DFT results

When the Te 3d core level of Hg4TeSeS2 (space group I-42m) (reference: NiTe2, in space group 164) is calculated with r²SCAN, the XPS binding energy referenced to E_F is 572.05 eV, the shift in binding energy is -0.57 eV, the initial-state contribution to the binding energy shift is -0.98 eV and the final-state relaxation component of ΔBE is 0.41 eV.
We ran r²SCAN on the Zr 3d photoelectron line of ordered Zr0.5Ti0.5N (space group P4/mmm, tetragonal) (reference: zirconium, in space group 194) and found that its XPS binding energy referenced to E_F is 179.49 eV, its shift in binding energy is 0.69 eV, its initial-state contribution to the binding energy shift is 0.34 eV and its final-state relaxation component of ΔBE is 0.35 eV.
We ran r²SCAN on the Ir 4f photoelectron line of Ru3IrO8 (space group Immm, orthorhombic) (reference: iridium, in space group 225) and found that its XPS binding energy referenced to E_F is 61.45 eV, its shift in binding energy is 0.65 eV, its initial-state contribution to the binding energy shift is 0.50 eV and its final-state relaxation component of ΔBE is 0.15 eV.
When the Ni 2p core level of La2MgNi2 (space group P4/mbm) (reference: NiAl, in space group 221) is calculated with r²SCAN, the XPS binding energy referenced to E_F is 852.18 eV, the shift in binding energy is -0.62 eV, the initial-state contribution to the binding energy shift is -0.54 eV and the final-state relaxation component of ΔBE is -0.08 eV.
We ran HSE06 on the Y 3d5/2 core level of Y2IrPtSi4 (space group Amm2) and found that its XPS binding energy referenced to E_F is 155.28 eV.
When the P 2p core level of SrRh2P2 (space group I4/mmm) (reference: CoP, in space group 62) is calculated with r²SCAN, the XPS binding energy referenced to E_F is 129.10 eV, the shift in binding energy is -0.40 eV, the initial-state contribution to the binding energy shift is -0.34 eV and the final-state relaxation component of ΔBE is -0.06 eV.
When the Y 3d core level of YRu4P12 (space group Im-3) (reference: yttrium, in space group 194) is calculated with r²SCAN, the XPS binding energy referenced to E_F is 157.24 eV, the shift in binding energy is 1.44 eV, the initial-state contribution to the binding energy shift is 0.99 eV and the final-state relaxation component of ΔBE is 0.45 eV.
When the Sc 2p photoelectron line of Sc5Ge4 (space group Pnma, orthorhombic) (reference: scandium, in space group 194) is calculated with r²SCAN, the XPS binding energy referenced to E_F is 398.57 eV, the shift in binding energy is 0.27 eV, the initial-state contribution to the binding energy shift is 0.09 eV and the final-state relaxation component of ΔBE is 0.18 eV.
We ran r²SCAN on the Ni 2p photoelectron line of Ni2Si (space group Pnma, orthorhombic) (reference: NiAl, in space group 221) and found that its XPS binding energy referenced to E_F is 852.95 eV, its shift in binding energy is 0.15 eV, its initial-state contribution to the binding energy shift is 0.21 eV and its final-state relaxation component of ΔBE is -0.06 eV.
When the Sc 2p photoelectron line of cubic ScB12 (reference: scandium, in space group 194) is calculated with r²SCAN, the XPS binding energy referenced to E_F is 399.28 eV, the shift in binding energy is 0.98 eV, the initial-state contribution to the binding energy shift is 0.65 eV and the final-state relaxation component of ΔBE is 0.33 eV.
We ran r²SCAN on the Re 4f photoelectron line of NbReSi (space group P-62m, hexagonal) (reference: rhenium, in space group 194) and found that its XPS binding energy referenced to E_F is 40.99 eV, its shift in binding energy is 0.53 eV, its initial-state contribution to the binding energy shift is 0.55 eV and its final-state relaxation component of ΔBE is -0.01 eV.
We ran r²SCAN on the Al 2p core level of Hf5Al3N (space group P63/mcm) (reference: aluminium, in space group 225) and found that its XPS binding energy referenced to E_F is 71.02 eV, its shift in binding energy is -1.68 eV, its initial-state contribution to the binding energy shift is -1.81 eV and its final-state relaxation component of ΔBE is 0.13 eV.
When the Si 2p photoelectron line of ordered TiGe0.125Si0.875 (space group P-1, triclinic) (reference: silicon, in space group 227) is calculated with r²SCAN, the XPS binding energy referenced to E_F is 98.69 eV, the shift in binding energy is -0.10 eV, the initial-state contribution to the binding energy shift is 0.13 eV and the final-state relaxation component of ΔBE is -0.23 eV.
We ran HSE06 on the Se 3d5/2 core level of PbSe2 (space group I4/mcm) (remark: The crystal has few states at the Fermi level, so the lifted electron may raise that level in the supercell, and the energy with it. In r2SCAN such crystals' lines lay up to 0.8 eV above those with the electron taken out) and found that its XPS binding energy referenced to E_F is 53.81 eV.
We ran r²SCAN on the Te 3d core level of LaTe2 (space group Pma2) (reference: NiTe2, in space group 164) and found that its XPS binding energy referenced to E_F is 572.50 eV, its shift in binding energy is -0.12 eV, its initial-state contribution to the binding energy shift is -0.65 eV and its final-state relaxation component of ΔBE is 0.54 eV.
We ran r²SCAN on the Mn 2p photoelectron line of D8₈ Mn5Si3 (reference: ferromagnetic MnP, in space group 62) and found that its XPS binding energy referenced to E_F is 638.48 eV, its shift in binding energy is -0.22 eV, its initial-state contribution to the binding energy shift is -0.63 eV and its final-state relaxation component of ΔBE is 0.41 eV.